Simulation summary

Task: estimate the DFT-PBEsol result for rhombohedral Bi6 O8 S1 (space group R-3, rhombohedral).
Answer: mean electron effective mass 0.39 m_e

Q: What does hybrid DFT (HSE06) give for tetragonal Cs2 F2 I4 Pb1 (space group I4/mmm, tetragonal)?
A: The mean electron effective mass is 0.49 m_e.

Q: What does DFT (r2SCAN) give for monoclinic Ca1 Ga4 O7 (space group C2/c, monoclinic) (uniaxial strain ∥ [100]: +0.8%)?
A: The mean electron effective mass is 0.37 m_e.

Q: What does rVV10 give for triclinic C16H4F6P2S2 (space group P-1, triclinic)?
A: The mean electron effective mass is 3.02 m_e.